| Formula | Symmetry | System | Functional | Remark | Result | observed |
|---|---|---|---|---|---|---|
| rhombohedral CdGaSbTe | R3m, #160 | - | DFT (r2SCAN) | - | r2SCAN-calculated ε_inf 12.67 | - |
| LaO(O2) | Cmcm | - | r2SCAN, with PBEsol's ε∞ | - | static relative permittivity 22.3 | - |
| orthorhombic Fe₅Co₆Ge (iron cobalt germanide) | Immm, #71 | - | DFT (r2SCAN) | - | maximum on-site magnetic moment 3.14 μ_B; magnetisation μ0M 2.14 T; magnitude of the spin polarisation of the Fermi-level density of states 4 %; E(lowest non-FM order) − E(FM) 161 meV per magnetic atom | - |
| monoclinic Sc₇Ga₂Te₂ (scandium gallium telluride) | C2/m, #12 | - | r2SCAN+rVV10 | - | ρ 4.77 g/cm^3; energy relative to the most stable decomposition products 26 meV atom⁻¹; atomisation energy per atom 4.49 eV per atom; electronic density of states at the Fermi level N(EF) 0.75 per eV per atom | - |
| La3P2S | Immm | (105) surface | r2SCAN+rVV10 | - | surface energy per unit area 1.01 J m⁻² | - |
| orthorhombic SrPtIn₂ intermetallic | Cmcm, #63 | - | DFT (r2SCAN) | - | root mean square Fermi velocity 6.37 10⁵ m/s; ħω_p,a 4.28 eV; ħω_p,b 3.39 eV; plasma frequency along the c axis 4.86 eV | - |
| rhombohedral ScIn₃S₆ (scandium indium sulfide) | R3, #146 | - | DFT (r2SCAN) | - | phononic thermal conductivity κph parallel to the crystallographic a axis at 300 K from the BTE at the r2SCAN level 2.61 W/m-K; lattice thermal conductivity along the b axis at 300 K (BTE, r2SCAN) 2.61 W/m-K; c-axis phonon thermal conductivity κph at T = 300 K (Boltzmann transport equation, r²SCAN meta-GGA) 3.11 W/m-K; Λ50 at 300 K (phonon BTE, r2SCAN) 56.1 nm; isotopically pure average lattice thermal conductivity at 300 K (r2SCAN, BTE) 2.78 W/m-K; fractional four-phonon contribution to the inverse lifetime of heat-carrying phonons at 300 K from Boltzmann transport theory at the r2SCAN level 7.0 % | - |
| defect chalcopyrite zinc indium telluride(101) | - | - | DFT (r2SCAN) | - | surface energy per unit area 0.35 J m⁻² | - |
| rhombohedral Ga₃Te (gallium telluride) | R3̄m, #166 | - | r2SCAN+rVV10, from the optical spectrum | - | intraband plasma energy ħω_p 7.48 eV | - |
| rhombohedral BaHgO₂ (barium mercury oxide) | R3̄m, #166 | - | hybrid DFT (HSE06) | - | theoretical Eg 3.98 eV | - |
| hexagonal Hf₃ZrN₄ (hafnium zirconium nitride) | P6₃/mmc, #194 | - | DFT (r2SCAN) | - | modulus of rigidity (G) 174 GPa; modulus of elasticity in tension 430 GPa | - |
| rhombohedral Ti₄CN₃ | R3̄m, #166 | - | DFT (r2SCAN) | - | minimum over directions of the r2SCAN phonon-limited resistivity ρ at 300 K 17.25 μΩ-cm; resistivity anisotropy ρ_max/ρ_min (r2SCAN) 1.21; phonon contribution to the resistivity at 77 K (Ziman formula, r2SCAN meta-GGA) 1.18 μΩ-cm; temperature coefficient of resistivity (TCR) due to electron-phonon scattering at 300 K, calculated with r2SCAN 0.454 % per K; Drude momentum relaxation time at T = 300 K calculated with r²SCAN 6.7 fs; ħω_p (r²SCAN) 6.33 eV | - |
| triclinic BaCa₂Si₃O₉ | P1̄, #2 | - | hybrid DFT (HSE06) | - | theoretical lowest direct bandgap 6.58 eV; theoretical band-gap energy (incl. SOC) 6.58 eV | - |
| monoclinic BiInS₂ (bismuth indium sulfide) | P2₁/m, #11 | - | r2SCAN+rVV10 | only rough, in a semimetal | ratio of the two largest principal plasma energies (smaller/larger) 0.95 | - |
| α-tungsten monoboride | - | - | r2SCAN, with independent particles | - | k (film, λ = 365 nm) 2.69; refractive index n of the film at 365 nm 2.28 | - |
| Ti2Cu | I4/mmm | (110) surface | DFT (r2SCAN) | - | E_vac − EF 4.01 eV | - |
| tetragonal AgCu₂AsTe₄ | I4̄, #82 | temperature: 300 | Boltzmann equation in r2SCAN | - | mean relative phonon linewidth at 300 K (r2SCAN) 2.4 %; proportion of κL due to wave-like phonon tunnelling at 300 K (Boltzmann equation, r2SCAN) 4.00 % | - |
| Sc3ZrN4 | Cmmm | - | r2SCAN with the coupling to phonons | - | r2SCAN electronic specific heat coefficient γ, including any spin-orbit correction 3.66 mJ/(mol K²) | - |
| cubic lanthanum hexaboride (LaB₆) | Pm3̄m, #221 | - | DFT (r2SCAN) | - | percentage of the positive CTE contribution offset by negative-Grüneisen modes at 300 K (r2SCAN) 0.00 %; mean linear thermal expansion coefficient at 300 K within the full quasi-harmonic approximation (r2SCAN) 5.3 10⁻⁶/K; average αK_T from 300 to 1000 K calculated with r²SCAN 3.81 MPa/K | linear thermal expansion coefficient = 6.4 10⁻⁶/K (293 to 1073 K) |
| rhombohedral HoFe₂Al intermetallic | R3̄m, #166 | - | DFT (r2SCAN) | 4f moments left out | net spin moment 0.00 μB per atom | - |
| Ti4Rh3 | I4/mmm | - | r2SCAN-L | - | ρ 7.84 g/cm^3 | - |
| orthorhombic Ti₃PtC (titanium platinum carbide) | Cmcm, #63 | - | DFT (r2SCAN) | - | compression modulus 188 GPa | - |
| CuCd2InS4 | Cm | (110) surface | DFT (r2SCAN) | - | surface energy per unit area 0.46 J m⁻² | - |
| GeSe2 | Fdd2 | - | HSE06, with r2SCAN's spin-orbit correction | - | theoretical photodiode band gap 2.52 eV | - |